Simulation summary

Compound & Space group & System & Method & Remark & Result \\
\hline
B2 CoFe & Pm-3m & (110) surface, 5.9 Å film & GGA-PBE & doubtful & electron spin polarization in an energy window around E$_{F}$ -53.42 % \\
Ni$_{3}$Pd & P4/mmm & Ag replacing Pd, dopant: Ag, 25% & LDA & doubtful: the average over energy may be far from the value at the Fermi level itself, and can even change the other way & electron spin polarization in an energy window around E$_{F}$ -62.00 % \\
CoFe$_{4}$ & I4/mmm & - & GGA-PBEsol & - & electron spin polarization in an energy window around E$_{F}$ 25.01 %; highest spin magnetic moment among all atomic sites 2.621 μB \\
FeNi$_{3}$ & - & (111) film, ~8 Å thick, outermost Ni replaced by Co & revPBE & doubtful & electron spin polarization in an energy window around E$_{F}$ -74.62 % \\
Mn3CuC & R-3m & - & GGA-PBEsol & - & electron spin polarization in an energy window around E$_{F}$ -6.88 %; highest spin magnetic moment among all atomic sites 1.984 μB \\
copper dialuminide (CuAl$_{2}$) & P$\bar{3}$m1 & Mn replacing Cu, 1 in every 9 substituted & GGA-PBEsol & - & electron spin polarization in an energy window around E$_{F}$ -21.50 %; total spin magnetic moment of the cell 2.442 μB; highest spin magnetic moment among all atomic sites 2.435 μB \\
FeNi (11$\bar{2}$0) surface & P$\bar{6}$m2 & d$_{slab}$ = 4.9 Å & GGA-PBE & doubtful & electron spin polarization in an energy window around E$_{F}$ -68.73 % \\
L12 PtFe$_{3}$ (111) surface & - & d$_{slab}$ = 8.6 Å & LDA (VWN) & - & electron spin polarization in an energy window around E$_{F}$ -65.83 %; highest spin magnetic moment among all atomic sites 2.813 μB \\
VMnO$_{4}$ & Cmmm & - & GGA-PBE & doubtful & electron spin polarization in an energy window around E$_{F}$ 19.75 % \\
NiCo (11$\bar{2}$0) surface & R$\bar{3}$m & d$_{slab}$ = 7.3 Å & r²SCAN+rVV10 & doubtful & electron spin polarization in an energy window around E$_{F}$ -73.18 % \\
gold (Au) & - & (111) film, ~9 Å thick, outermost Au replaced by Fe & GGA-PBEsol & - & electron spin polarization in an energy window around E$_{F}$ -57.84 %; highest spin magnetic moment among all atomic sites 3.224 μB \\
Al$_{2}$AgCo (110) surface & P4/mmm & d$_{slab}$ = 4.0 Å & vdW-DF-C09 & doubtful & electron spin polarization in an energy window around E$_{F}$ -8.06 % \\
InCuAuCo & F$\bar{4}$3m & - & LDA & doubtful & electron spin polarization in an energy window around E$_{F}$ -6.71 %; highest spin magnetic moment among all atomic sites 0.143 μB \\
MnZn & Pm-3m & (110) surface, 8.3 Å film & GGA-PBEsol & doubtful & electron spin polarization in an energy window around E$_{F}$ -60.12 % \\
CuPt$_{2}$Co (110) surface & Pmmm & d$_{slab}$ = 8.6 Å & revPBE & doubtful & electron spin polarization in an energy window around E$_{F}$ -51.29 % \\
elemental ruthenium (Ru) & - & Co at a substitutional site, dopant: Co, 2.78% & GGA-PBE & - & electron spin polarization in an energy window around E$_{F}$ -0.40 % \\